Relaxed structures from a DFT study of these cases:
- tricarbonyl(trimethylenemethane)ruthenium adsorbed on a full inhibitor layer of (dimethylamino)trimethylsilane (bound by SiMe3(NMe2) + H* → SiC3H9* + C2H7N; 2.8 per nm²) on hydroxylated wurtzite ZnO(0001), with 5.6 bridging OH per nm²
- the reaction Ru(tmm)(CO)3 → RuC7H6O3* (in which the surface's O-H bond parts; Ru(tmm)(CO)3 = tricarbonyl(trimethylenemethane)ruthenium) at a full inhibitor layer of (dimethylamino)trimethylsilane (bound by SiMe3(NMe2) + H* → SiC3H9* + C2H7N; 2.8 per nm²) on hydroxylated wurtzite ZnO(0001), with 5.6 bridging OH per nm²
- the reaction Ru(tmm)(CO)3 → Ru(tmm)(CO)2* + CO (Ru(tmm)(CO)3 = tricarbonyl(trimethylenemethane)ruthenium) at a full inhibitor layer of (dimethylamino)trimethylsilane (bound by SiMe3(NMe2) + H* → SiC3H9* + C2H7N; 2.8 per nm²) on hydroxylated wurtzite ZnO(0001), with 5.6 bridging OH per nm²
- tricarbonyl(trimethylenemethane)ruthenium adsorbed on a full inhibitor layer of (dimethylamino)trimethylsilane (bound by SiMe3(NMe2) + H* → SiC3H9* + C2H7N; 2.8 per nm²), less one molecule per cell, on hydroxylated wurtzite ZnO(0001), with 5.6 bridging OH per nm²
- the reaction Ru(tmm)(CO)3 → RuC7H6O3* (in which the surface's O-H bond parts; Ru(tmm)(CO)3 = tricarbonyl(trimethylenemethane)ruthenium) at a full inhibitor layer of (dimethylamino)trimethylsilane (bound by SiMe3(NMe2) + H* → SiC3H9* + C2H7N; 2.8 per nm²), less one molecule per cell, on hydroxylated wurtzite ZnO(0001), with 5.6 bridging OH per nm²
- the reaction Ru(tmm)(CO)3 → Ru(tmm)(CO)2* + CO (Ru(tmm)(CO)3 = tricarbonyl(trimethylenemethane)ruthenium) at a full inhibitor layer of (dimethylamino)trimethylsilane (bound by SiMe3(NMe2) + H* → SiC3H9* + C2H7N; 2.8 per nm²), less one molecule per cell, on hydroxylated wurtzite ZnO(0001), with 5.6 bridging OH per nm²

They can include metastable forms and reference structures, such as a clean host or a free molecule. Learned potentials proposed many of the starting structures, and made any amorphous part.

A slab (C19H54O75RuSi4Zn64), relaxed in r2SCAN+rVV10 with the first 72 atoms held:
217
Lattice="12.9027 0 0 -6.4513 11.174 0 0 0 32.5" pbc="T T F"
H -0.041 1.796 6
H 6.411 1.796 6
H -1.653 4.59 6
H 4.798 4.59 6
H -3.266 7.383 6
H 3.185 7.383 6
H -4.879 10.177 6
H 1.572 10.177 6
O -0.044 1.796 6.964
O 3.194 1.811 6.997
O 6.407 1.796 6.964
O 9.645 1.811 6.997
O -1.657 4.589 6.964
O 1.581 4.605 6.997
O 4.794 4.589 6.964
O 8.033 4.605 6.997
O -3.27 7.383 6.964
O -0.032 7.398 6.997
O 3.182 7.383 6.964
O 6.42 7.398 6.997
O -4.883 10.176 6.964
O -1.644 10.192 6.997
O 1.569 10.176 6.964
O 4.807 10.192 6.997
Zn 4.696 0.817 7.592
Zn 11.148 0.817 7.592
Zn 1.662 0.919 7.625
Zn 8.113 0.919 7.625
Zn 3.084 3.61 7.592
Zn 9.535 3.61 7.592
Zn 0.049 3.712 7.625
Zn 6.5 3.712 7.625
Zn 1.471 6.404 7.592
Zn 7.922 6.404 7.592
Zn -1.564 6.506 7.625
Zn 4.887 6.506 7.625
Zn -0.142 9.197 7.592
Zn 6.309 9.197 7.592
Zn -3.177 9.299 7.625
Zn 3.275 9.299 7.625
O 1.54 0.836 9.559
O 7.991 0.836 9.559
O 4.808 0.884 9.586
O 11.26 0.884 9.586
O -0.073 3.629 9.559
O 6.379 3.629 9.559
O 3.196 3.677 9.586
O 9.647 3.677 9.586
O -1.686 6.423 9.559
O 4.766 6.423 9.559
O 1.583 6.471 9.586
O 8.034 6.471 9.586
O -3.298 9.216 9.559
O 3.153 9.216 9.559
O -0.03 9.264 9.586
O 6.421 9.264 9.586
Zn 3.163 1.796 10.166
Zn 9.615 1.796 10.166
Zn 1.551 4.59 10.166
Zn 8.002 4.59 10.166
Zn -0.062 7.383 10.166
Zn 6.389 7.383 10.166
Zn -1.675 10.177 10.166
Zn 4.776 10.177 10.166
Zn -0.034 1.787 10.272
Zn 6.417 1.787 10.272
Zn -1.647 4.58 10.272
Zn 4.804 4.58 10.272
Zn -3.26 7.374 10.272
Zn 3.191 7.374 10.272
Zn -4.873 10.168 10.272
Zn 1.578 10.168 10.272
O 3.137 1.766 12.107
O 9.55 1.798 12.149
O 1.487 4.537 12.134
O -0.086 7.34 12.12
O 6.395 7.352 12.141
O -1.713 10.114 12.118
O 4.721 10.189 12.127
O -0.029 1.805 12.247
O 6.426 1.798 12.211
O 4.796 4.605 12.22
O 7.964 4.553 12.192
O -3.241 7.388 12.225
O 3.202 7.411 12.216
O -4.837 10.168 12.209
O 1.592 10.202 12.221
O -1.644 4.589 12.255
Zn 6.375 9.263 12.632
Zn 4.772 0.826 12.654
Zn 11.19 0.887 12.719
Zn 3.14 3.637 12.685
Zn 1.556 6.427 12.679
Zn -0.056 9.226 12.675
Zn 9.623 3.645 12.784
Zn 8.035 6.449 12.751
Zn 1.588 0.84 12.891
Zn 6.347 3.619 12.913
Zn -1.654 6.462 12.949
Zn 4.789 6.466 12.904
Zn 3.169 9.254 12.948
Zn 7.994 0.858 12.974
Zn -0.062 3.649 12.987
Zn -3.266 9.225 12.971
O 6.333 9.319 14.546
O 4.765 0.789 14.557
O 3.138 3.59 14.608
O 1.575 6.368 14.599
O -0.049 9.19 14.596
O 11.143 0.98 14.669
O 8.097 6.412 14.734
O 9.619 3.686 14.787
O 1.646 0.827 14.867
O -1.616 6.508 14.925
O 4.851 6.506 14.87
O 3.198 9.289 14.934
O 7.963 0.875 14.959
O 6.315 3.609 14.951
O -3.258 9.245 14.961
O -0.073 3.626 15.06
Zn 7.95 4.563 15.1
Zn 6.497 7.486 15.186
Zn 3.285 1.782 15.3
Zn 0.084 7.402 15.299
Zn -1.594 10.163 15.304
Zn 4.837 10.293 15.275
Zn -0.061 1.667 15.424
Zn 9.575 1.833 15.423
Zn 1.658 4.589 15.35
Zn 4.638 4.546 15.502
Zn 3.072 7.312 15.544
Zn 6.178 1.638 15.641
Zn -1.75 4.676 15.592
Zn -5.033 10.094 15.553
Zn 1.42 10.064 15.57
Zn -3.348 7.393 15.761
O 12.68 0.008 16.626
O 3.166 5.372 16.631
O 7.676 8.331 16.647
O 1.489 8.079 16.742
O -0.302 10.922 16.659
O 4.526 2.367 16.822
H 0.194 5.515 16.955
H 6.295 5.721 17.135
H 3.254 10.404 17.198
O 9.999 2.219 17.42
H 1.633 3.012 17.543
O -2.475 4.746 17.487
H 4.529 7.69 17.451
H 12.585 0.064 17.581
H 10.147 3.205 17.62
H 3.154 5.275 17.587
H 5.047 9.382 17.588
H -0.516 10.8 17.589
H 1.622 11.016 17.605
O -2.824 6.928 17.65
H 1.674 1.259 17.782
H 7.825 5.484 18.016
C 0.471 5.734 17.995
C 6.864 5.999 18.036
C 5.159 8.386 18.016
C 2.625 10.819 17.988
Si 6.96 7.874 18.051
C 2.019 2.216 18.189
C -2.621 5.823 18.248
Si 1.076 7.499 18.231
Si 3.898 2.212 18.333
H 1.23 5.007 18.291
H -1.142 8.643 18.406
H -0.416 5.532 18.588
H -2.429 10.893 18.556
Si 9.748 1.195 18.732
H 2.538 10.038 18.743
H 6.296 5.62 18.884
H 4.755 8.424 19.028
C -0.213 8.606 18.979
H 0.187 9.616 19.097
C 4.314 0.585 19.159
H 7.461 1.856 19.236
H 1.549 2.341 19.17
H 4.206 4.574 19.166
H 3.281 6.755 19.237
H -0.71 1.361 19.259
H -4.071 8.801 19.315
H 5.374 0.493 19.41
H 5.136 10.872 19.39
C 4.469 3.564 19.487
C 2.42 7.354 19.533
C 7.754 8.778 19.458
H -5.51 9.813 19.452
C 11.354 0.747 19.591
H 5.555 3.545 19.609
C 8.405 1.921 19.788
H 2.794 8.309 19.905
H 8.584 2.969 20.023
H -0.997 3.39 19.991
H -0.47 8.247 19.974
H 3.769 0.5 20.104
Ru -2.61 5.711 20.425
H 1.955 6.849 20.385
H 7.542 8.361 20.443
H 4.033 3.417 20.479
H 0.309 5.376 20.458
C 8.466 5.38 20.634
H 11.297 0.857 20.674
H 8.277 1.377 20.728
C -1.718 3.685 20.745
C -2.697 7.529 20.866
O 7.38 5.204 20.995
H 10.518 2.91 21.099
C -0.452 5.69 21.158
O -2.624 8.57 21.363
C -1.314 4.686 21.689
H -0.197 6.534 21.789
C -2.312 5.133 22.594
H 9.838 4.435 22.94
H -2.096 5.968 23.249

A slab (C16H46O75RuSi3Zn64), relaxed in r2SCAN+rVV10 with the first 72 atoms held:
205
Lattice="12.9027 0 0 -6.4513 11.174 0 0 0 30" pbc="T T F"
H -0.041 1.796 6
H 6.411 1.796 6
H -1.653 4.59 6
H 4.798 4.59 6
H -3.266 7.383 6
H 3.185 7.383 6
H -4.879 10.177 6
H 1.572 10.177 6
O -0.044 1.796 6.964
O 3.194 1.811 6.997
O 6.407 1.796 6.964
O 9.645 1.811 6.997
O -1.657 4.589 6.964
O 1.581 4.605 6.997
O 4.794 4.589 6.964
O 8.033 4.605 6.997
O -3.27 7.383 6.964
O -0.032 7.398 6.997
O 3.182 7.383 6.964
O 6.42 7.398 6.997
O -4.883 10.176 6.964
O -1.644 10.192 6.997
O 1.569 10.176 6.964
O 4.807 10.192 6.997
Zn 4.696 0.817 7.592
Zn 11.148 0.817 7.592
Zn 1.662 0.919 7.625
Zn 8.113 0.919 7.625
Zn 3.084 3.61 7.592
Zn 9.535 3.61 7.592
Zn 0.049 3.712 7.625
Zn 6.5 3.712 7.625
Zn 1.471 6.404 7.592
Zn 7.922 6.404 7.592
Zn -1.564 6.506 7.625
Zn 4.887 6.506 7.625
Zn -0.142 9.197 7.592
Zn 6.309 9.197 7.592
Zn -3.177 9.299 7.625
Zn 3.275 9.299 7.625
O 1.54 0.836 9.559
O 7.991 0.836 9.559
O 4.808 0.884 9.586
O 11.26 0.884 9.586
O -0.073 3.629 9.559
O 6.379 3.629 9.559
O 3.196 3.677 9.586
O 9.647 3.677 9.586
O -1.686 6.423 9.559
O 4.766 6.423 9.559
O 1.583 6.471 9.586
O 8.034 6.471 9.586
O -3.298 9.216 9.559
O 3.153 9.216 9.559
O -0.03 9.264 9.586
O 6.421 9.264 9.586
Zn 3.163 1.796 10.166
Zn 9.615 1.796 10.166
Zn 1.551 4.59 10.166
Zn 8.002 4.59 10.166
Zn -0.062 7.383 10.166
Zn 6.389 7.383 10.166
Zn -1.675 10.177 10.166
Zn 4.776 10.177 10.166
Zn -0.034 1.787 10.272
Zn 6.417 1.787 10.272
Zn -1.647 4.58 10.272
Zn 4.804 4.58 10.272
Zn -3.26 7.374 10.272
Zn 3.191 7.374 10.272
Zn -4.873 10.168 10.272
Zn 1.578 10.168 10.272
O 3.121 1.759 12.125
O 9.576 1.769 12.126
O 1.499 4.548 12.132
O 7.949 4.553 12.132
O -0.105 7.346 12.125
O 6.349 7.351 12.124
O -1.717 10.139 12.127
O 4.726 10.141 12.131
O -0.02 1.81 12.234
O 6.43 1.815 12.23
O -1.631 4.6 12.233
O 4.819 4.602 12.232
O -3.248 7.393 12.229
O 3.201 7.4 12.233
O -4.855 10.186 12.228
O 1.598 10.19 12.23
Zn 4.772 0.85 12.672
Zn 11.221 0.851 12.678
Zn 3.157 3.643 12.672
Zn 9.604 3.653 12.68
Zn 1.543 6.434 12.675
Zn 7.995 6.438 12.684
Zn -0.064 9.231 12.668
Zn 6.383 9.235 12.672
Zn 8.014 0.863 12.944
Zn 4.788 6.451 12.946
Zn 1.562 0.855 12.952
Zn -0.059 3.649 12.972
Zn 6.393 3.652 12.973
Zn -1.666 6.447 12.956
Zn -3.277 9.236 12.958
Zn 3.171 9.24 12.969
O 4.762 0.829 14.599
O 11.202 0.835 14.607
O 3.143 3.618 14.598
O 9.582 3.646 14.608
O 1.527 6.408 14.604
O 7.974 6.422 14.611
O -0.066 9.211 14.593
O 6.363 9.225 14.595
O 8.032 0.885 14.94
O 4.802 6.474 14.944
O 1.578 0.866 14.953
O -0.058 3.651 15.004
O 6.389 3.656 15.001
O -1.647 6.463 14.955
O -3.252 9.249 14.964
O 3.174 9.248 14.997
Zn 3.242 1.813 15.297
Zn 9.69 1.837 15.29
Zn 1.624 4.6 15.307
Zn 8.063 4.621 15.329
Zn 0.017 7.409 15.297
Zn 6.461 7.422 15.304
Zn -1.586 10.194 15.294
Zn 4.851 10.202 15.316
Zn 6.254 1.7 15.547
Zn 3.025 7.286 15.543
Zn -0.198 1.693 15.554
Zn -1.829 4.513 15.578
Zn 4.627 4.513 15.557
Zn -3.426 7.296 15.573
Zn -5.035 10.084 15.573
Zn 1.413 10.099 15.56
O 3.01 5.384 16.657
O 9.447 5.419 16.687
O 7.815 8.212 16.685
O -0.199 10.982 16.659
O 6.219 10.992 16.683
O 4.498 2.515 16.794
O 10.951 2.571 16.786
O 1.302 8.137 16.779
H 2.933 5.235 17.602
H 9.386 5.298 17.637
H 7.706 8.163 17.639
H -0.277 10.827 17.604
H 6.118 10.879 17.632
O 6.193 5.339 17.782
H 2.308 0.563 17.903
H 8.75 0.633 17.857
H 0.605 5.303 17.891
H -2.628 10.83 17.885
H 3.8 10.876 17.876
H -0.89 6.243 17.956
Si 4.213 2.093 18.341
Si 10.661 2.142 18.333
Si 1.062 7.728 18.339
C 3.282 0.457 18.399
C 9.713 0.515 18.371
C 0.096 6.114 18.42
H 2.18 3.5 18.715
H 8.634 3.561 18.701
C 6.524 5.96 18.686
H 3.434 6.985 18.722
H 0.112 1.416 18.843
H -0.92 9.18 18.808
H 6.553 1.333 18.878
C 3.134 3.352 19.229
C 9.576 3.389 19.23
C -0.646 2.046 19.314
C 5.814 2.005 19.319
H 6.27 2.999 19.347
H 3.638 4.321 19.309
C 2.699 7.597 19.252
C 0.058 9.015 19.268
H 0.593 9.968 19.32
H 3.09 0.125 19.424
H 9.496 0.194 19.395
H -0.221 3.051 19.404
H 10.091 4.347 19.357
H 3.13 8.596 19.366
H -0.075 5.785 19.45
O -2.93 7.411 19.515
O 5.858 9.657 19.552
C -4.037 7.25 19.754
C 6.31 8.627 19.77
H 2.902 3.021 20.246
H 9.324 3.021 20.229
H -0.813 1.667 20.326
Ru 7.043 6.927 20.25
H 2.568 7.176 20.253
H -0.127 8.692 20.297
H 5.644 1.686 20.352
H 7.022 4.232 21.19
H 4.835 5.382 21.19
C 7.47 5.15 21.55
C 5.336 6.273 21.548
H 8.506 5.085 21.858
H 4.694 7.089 21.856
C 6.633 6.149 22.137
C 7.286 7.387 22.43
H 8.315 7.366 22.768
H 6.69 8.225 22.768

A slab (C16H46O75RuSi3Zn64), relaxed in r2SCAN+rVV10 with the first 72 atoms held:
205
Lattice="12.9027 0 0 -6.4513 11.174 0 0 0 30" pbc="T T F"
H -0.041 1.796 6
H 6.411 1.796 6
H -1.653 4.59 6
H 4.798 4.59 6
H -3.266 7.383 6
H 3.185 7.383 6
H -4.879 10.177 6
H 1.572 10.177 6
O -0.044 1.796 6.964
O 3.194 1.811 6.997
O 6.407 1.796 6.964
O 9.645 1.811 6.997
O -1.657 4.589 6.964
O 1.581 4.605 6.997
O 4.794 4.589 6.964
O 8.033 4.605 6.997
O -3.27 7.383 6.964
O -0.032 7.398 6.997
O 3.182 7.383 6.964
O 6.42 7.398 6.997
O -4.883 10.176 6.964
O -1.644 10.192 6.997
O 1.569 10.176 6.964
O 4.807 10.192 6.997
Zn 4.696 0.817 7.592
Zn 11.148 0.817 7.592
Zn 1.662 0.919 7.625
Zn 8.113 0.919 7.625
Zn 3.084 3.61 7.592
Zn 9.535 3.61 7.592
Zn 0.049 3.712 7.625
Zn 6.5 3.712 7.625
Zn 1.471 6.404 7.592
Zn 7.922 6.404 7.592
Zn -1.564 6.506 7.625
Zn 4.887 6.506 7.625
Zn -0.142 9.197 7.592
Zn 6.309 9.197 7.592
Zn -3.177 9.299 7.625
Zn 3.275 9.299 7.625
O 1.54 0.836 9.559
O 7.991 0.836 9.559
O 4.808 0.884 9.586
O 11.26 0.884 9.586
O -0.073 3.629 9.559
O 6.379 3.629 9.559
O 3.196 3.677 9.586
O 9.647 3.677 9.586
O -1.686 6.423 9.559
O 4.766 6.423 9.559
O 1.583 6.471 9.586
O 8.034 6.471 9.586
O -3.298 9.216 9.559
O 3.153 9.216 9.559
O -0.03 9.264 9.586
O 6.421 9.264 9.586
Zn 3.163 1.796 10.166
Zn 9.615 1.796 10.166
Zn 1.551 4.59 10.166
Zn 8.002 4.59 10.166
Zn -0.062 7.383 10.166
Zn 6.389 7.383 10.166
Zn -1.675 10.177 10.166
Zn 4.776 10.177 10.166
Zn -0.034 1.787 10.272
Zn 6.417 1.787 10.272
Zn -1.647 4.58 10.272
Zn 4.804 4.58 10.272
Zn -3.26 7.374 10.272
Zn 3.191 7.374 10.272
Zn -4.873 10.168 10.272
Zn 1.578 10.168 10.272
O 3.12 1.763 12.125
O 9.577 1.766 12.125
O 1.5 4.551 12.131
O 7.951 4.551 12.131
O -0.105 7.348 12.124
O 6.349 7.346 12.122
O -1.719 10.144 12.126
O 4.726 10.133 12.13
O -0.021 1.812 12.231
O 6.43 1.814 12.23
O -1.632 4.602 12.232
O 4.821 4.6 12.231
O -3.25 7.398 12.228
O 3.205 7.396 12.233
O -4.859 10.19 12.227
O 1.601 10.186 12.228
Zn 11.224 0.846 12.67
Zn 4.769 0.854 12.676
Zn 3.157 3.647 12.676
Zn 9.606 3.651 12.678
Zn 1.543 6.437 12.677
Zn 7.995 6.436 12.684
Zn -0.066 9.234 12.668
Zn 6.385 9.229 12.675
Zn 8.014 0.86 12.941
Zn 1.561 0.858 12.956
Zn -0.059 3.651 12.97
Zn 6.395 3.652 12.974
Zn 4.792 6.447 12.954
Zn -1.669 6.45 12.952
Zn -3.28 9.241 12.958
Zn 3.17 9.234 12.975
O 4.758 0.843 14.603
O 11.208 0.818 14.596
O 3.144 3.632 14.602
O 9.592 3.636 14.606
O 1.525 6.418 14.605
O 7.981 6.413 14.609
O -0.071 9.222 14.591
O 6.371 9.207 14.597
O 8.036 0.879 14.935
O -1.656 6.472 14.95
O 1.577 0.877 14.954
O -0.057 3.66 14.998
O 6.399 3.654 15.001
O 4.811 6.464 14.952
O 3.17 9.236 15.009
O -3.256 9.262 14.962
Zn 3.239 1.827 15.302
Zn 9.699 1.824 15.274
Zn 1.624 4.61 15.305
Zn 8.074 4.615 15.328
Zn 0.009 7.417 15.292
Zn 6.471 7.408 15.319
Zn -1.59 10.205 15.292
Zn 4.857 10.187 15.31
Zn 6.261 1.703 15.545
Zn -0.204 1.694 15.557
Zn -1.821 4.516 15.569
Zn 4.633 4.506 15.579
Zn -3.43 7.303 15.569
Zn 3.027 7.278 15.552
Zn -5.037 10.086 15.577
Zn 1.409 10.098 15.567
O 3.009 5.407 16.665
O 9.467 5.401 16.687
O 7.835 8.194 16.69
O -0.204 10.997 16.658
O 6.227 10.977 16.668
O 10.99 2.533 16.772
O 4.497 2.558 16.796
O 1.255 8.133 16.793
H 9.372 5.237 17.628
H 2.925 5.272 17.612
H 7.771 8.099 17.646
H 6.11 10.84 17.611
H -0.284 10.854 17.605
H 3.665 10.848 17.734
H 8.669 0.689 17.777
H 0.532 5.259 17.816
H 2.293 0.618 17.891
O 6.349 5.297 17.901
H -0.977 6.175 17.866
H -2.645 10.88 17.886
C 9.629 0.492 18.272
Si 4.21 2.141 18.346
Si 10.658 2.068 18.299
C 0.002 6.056 18.349
Si 0.937 7.692 18.33
C 3.264 0.511 18.392
H 2.18 3.55 18.73
H 8.666 3.536 18.687
H -1.119 9.069 18.662
H 6.575 1.437 18.813
C 6.544 5.979 18.803
H 3.302 7.026 18.81
H 0.086 1.284 18.853
C 9.615 3.345 19.196
C 3.135 3.397 19.241
H -3.408 7.06 19.18
C -0.184 8.918 19.211
H 9.405 0.132 19.281
C -0.683 1.9 19.324
C 5.801 2.007 19.333
H 10.176 4.282 19.28
H 3.639 4.364 19.339
C 2.519 7.584 19.332
O 5.464 9.668 19.309
H 0.302 9.889 19.349
H 3.067 0.19 19.42
H -0.179 5.706 19.37
H -0.249 2.893 19.478
H 6.212 3.002 19.526
H 2.906 8.591 19.512
C 5.961 8.684 19.624
H -3.816 8.803 19.588
C -3.935 7.752 19.828
H 9.379 3.009 20.21
H -0.45 8.549 20.207
H 5.63 1.532 20.303
H 12.009 1.478 20.311
H 2.906 3.055 20.255
H 2.357 7.11 20.304
Ru 6.849 7.139 20.295
H 8.936 5.252 20.79
C -4.186 7.376 21.185
C 5.387 6.48 21.343
C 8.435 5.991 21.397
H -4.933 9.341 21.726
C 7.89 8.278 21.923
O 4.545 6.072 22
H 8.123 5.672 22.384
H 7.574 8 22.92

A slab (C16H46O75RuSi3Zn64), relaxed in r2SCAN+rVV10 with the first 72 atoms held:
205
Lattice="12.9027 0 0 -6.4513 11.174 0 0 0 30" pbc="T T F"
H -0.041 1.796 6
H 6.411 1.796 6
H -1.653 4.59 6
H 4.798 4.59 6
H -3.266 7.383 6
H 3.185 7.383 6
H -4.879 10.177 6
H 1.572 10.177 6
O -0.044 1.796 6.964
O 3.194 1.811 6.997
O 6.407 1.796 6.964
O 9.645 1.811 6.997
O -1.657 4.589 6.964
O 1.581 4.605 6.997
O 4.794 4.589 6.964
O 8.033 4.605 6.997
O -3.27 7.383 6.964
O -0.032 7.398 6.997
O 3.182 7.383 6.964
O 6.42 7.398 6.997
O -4.883 10.176 6.964
O -1.644 10.192 6.997
O 1.569 10.176 6.964
O 4.807 10.192 6.997
Zn 4.696 0.817 7.592
Zn 11.148 0.817 7.592
Zn 1.662 0.919 7.625
Zn 8.113 0.919 7.625
Zn 3.084 3.61 7.592
Zn 9.535 3.61 7.592
Zn 0.049 3.712 7.625
Zn 6.5 3.712 7.625
Zn 1.471 6.404 7.592
Zn 7.922 6.404 7.592
Zn -1.564 6.506 7.625
Zn 4.887 6.506 7.625
Zn -0.142 9.197 7.592
Zn 6.309 9.197 7.592
Zn -3.177 9.299 7.625
Zn 3.275 9.299 7.625
O 1.54 0.836 9.559
O 7.991 0.836 9.559
O 4.808 0.884 9.586
O 11.26 0.884 9.586
O -0.073 3.629 9.559
O 6.379 3.629 9.559
O 3.196 3.677 9.586
O 9.647 3.677 9.586
O -1.686 6.423 9.559
O 4.766 6.423 9.559
O 1.583 6.471 9.586
O 8.034 6.471 9.586
O -3.298 9.216 9.559
O 3.153 9.216 9.559
O -0.03 9.264 9.586
O 6.421 9.264 9.586
Zn 3.163 1.796 10.166
Zn 9.615 1.796 10.166
Zn 1.551 4.59 10.166
Zn 8.002 4.59 10.166
Zn -0.062 7.383 10.166
Zn 6.389 7.383 10.166
Zn -1.675 10.177 10.166
Zn 4.776 10.177 10.166
Zn -0.034 1.787 10.272
Zn 6.417 1.787 10.272
Zn -1.647 4.58 10.272
Zn 4.804 4.58 10.272
Zn -3.26 7.374 10.272
Zn 3.191 7.374 10.272
Zn -4.873 10.168 10.272
Zn 1.578 10.168 10.272
O 3.122 1.759 12.124
O 9.575 1.77 12.126
O 1.499 4.547 12.132
O 7.947 4.555 12.131
O -0.105 7.345 12.125
O 6.347 7.353 12.124
O -1.717 10.138 12.127
O 4.725 10.143 12.131
O -0.02 1.808 12.234
O 6.429 1.816 12.23
O -1.63 4.598 12.233
O 4.818 4.603 12.232
O -3.247 7.391 12.229
O 3.2 7.401 12.232
O -4.855 10.184 12.227
O 1.597 10.19 12.23
Zn 4.772 0.849 12.671
Zn 11.22 0.853 12.678
Zn 3.156 3.643 12.672
Zn 9.603 3.655 12.678
Zn 1.543 6.433 12.674
Zn 7.993 6.439 12.684
Zn -0.064 9.23 12.669
Zn 6.381 9.237 12.673
Zn 1.564 0.853 12.95
Zn 8.013 0.864 12.943
Zn 4.787 6.452 12.947
Zn -0.06 3.647 12.973
Zn 6.392 3.653 12.973
Zn -1.666 6.444 12.956
Zn -3.276 9.234 12.958
Zn 3.17 9.241 12.969
O 4.764 0.828 14.598
O 11.2 0.842 14.608
O 3.144 3.617 14.598
O 9.578 3.652 14.604
O 1.528 6.405 14.603
O 7.97 6.427 14.61
O -0.064 9.209 14.594
O 6.36 9.232 14.597
O 1.583 0.862 14.949
O 8.031 0.887 14.939
O 4.8 6.478 14.943
O -0.057 3.647 15.007
O 6.386 3.658 15.001
O -1.646 6.459 14.955
O -3.25 9.245 14.963
O 3.174 9.251 14.998
Zn 3.244 1.812 15.296
Zn 9.686 1.844 15.289
Zn 1.624 4.598 15.306
Zn 8.059 4.626 15.327
Zn 0.017 7.406 15.295
Zn 6.458 7.427 15.303
Zn -1.585 10.193 15.293
Zn 4.849 10.209 15.315
Zn 6.253 1.701 15.548
Zn 3.022 7.288 15.545
Zn -0.192 1.691 15.55
Zn -1.831 4.509 15.582
Zn 4.626 4.516 15.556
Zn -3.425 7.295 15.572
Zn -5.033 10.084 15.573
Zn 1.414 10.102 15.558
O 3.012 5.382 16.657
O 9.442 5.427 16.685
O 7.812 8.22 16.684
O -0.197 10.982 16.659
O 6.218 11.008 16.682
O 4.498 2.511 16.795
O 10.933 2.588 16.788
O 1.305 8.131 16.777
H 2.936 5.229 17.602
H 9.38 5.307 17.636
H 7.703 8.174 17.638
H -0.273 10.825 17.603
H 6.115 10.903 17.632
H 8.731 0.632 17.847
O 6.195 5.329 17.782
H 2.3 0.556 17.892
H 0.591 5.294 17.876
H -0.904 6.235 17.931
H -2.635 10.826 17.881
H 3.79 10.889 17.862
Si 4.202 2.088 18.339
Si 10.632 2.156 18.331
Si 1.047 7.718 18.333
C 3.272 0.452 18.392
C 9.696 0.522 18.36
C 0.078 6.105 18.403
H 2.166 3.497 18.693
H 8.596 3.569 18.665
C 6.511 5.957 18.687
H 3.41 6.96 18.748
H -0.937 9.174 18.78
H 6.54 1.334 18.89
H 0.08 1.441 18.859
C 3.113 3.345 19.22
C 9.525 3.392 19.217
C 5.795 2.001 19.329
C -0.684 2.066 19.326
H 3.616 4.314 19.312
C 2.674 7.582 19.264
C 0.033 9.002 19.255
H 0.571 9.953 19.322
H 3.075 0.12 19.416
H 9.483 0.195 19.383
H 6.247 2.997 19.365
H -0.264 3.071 19.425
H 10.034 4.35 19.368
H -0.1 5.776 19.431
H 3.112 8.579 19.372
O -2.957 7.409 19.523
O 5.83 9.66 19.544
C -4.065 7.251 19.761
C 6.283 8.632 19.767
H 2.867 3.009 20.231
H 9.247 3.013 20.205
H -0.86 1.681 20.335
Ru 7.014 6.931 20.253
H 2.529 7.173 20.268
H -0.169 8.673 20.279
H 5.618 1.678 20.359
H 6.987 4.237 21.194
H 4.801 5.389 21.185
C 5.302 6.28 21.544
C 7.435 5.156 21.554
H 4.66 7.096 21.849
H 8.469 5.089 21.867
C 6.596 6.155 22.138
C 7.248 7.393 22.433
H 8.275 7.373 22.776
H 6.65 8.231 22.769
